{"compound": "TaCsB₂O₆", "space_group": "No. 31", "system": "Si replacing B, at the allowed chemical potentials that minimize its formation energy", "method": "r²SCAN with HSE06 band edges", "defect formation energy at the valence band maximum (q = +1) [eV]": -0.94, "defect formation energy at the valence band maximum (q = 0) [eV]": 2.26, "defect formation energy at the valence band maximum (q = -1) [eV]": 5.61}
{"compound": "Ti₂Ca₃O₇", "space_group": "No. 36", "system": "F replacing O, Wyckoff site 8b, x = 0.2, y = 0.19, z = 0.52, growth conditions minimizing the defect formation energy", "method": "r²SCAN with HSE06 band edges", "defect formation energy at the valence band maximum (q = +1) [eV]": -3.80, "defect formation energy at the valence band maximum (q = 0) [eV]": 0.25}
{"compound": "3R beta-CuSCN", "space_group": "R3m", "system": "F on S's site, in equilibrium with the phases into which the crystal would decompose", "method": "r²SCAN with HSE06 band edges", "remark": "further charges may be stable", "defect formation energy at the valence band maximum (q = 0) [eV]": 0.68, "defect formation energy at the valence band maximum (q = -1) [eV]": 1.74}
{"compound": "CuYCaTeSe₂", "space_group": "No. 63", "system": "Se monovacancy, at the allowed chemical potentials that minimize its formation energy", "method": "r²SCAN+rVV10 with HSE06 band edges", "remark": "further charges may be stable", "defect formation energy at the valence band maximum (q = +2) [eV]": 1.87, "defect formation energy at the valence band maximum (q = +1) [eV]": 2.30, "defect formation energy at the valence band maximum (q = 0) [eV]": 2.85}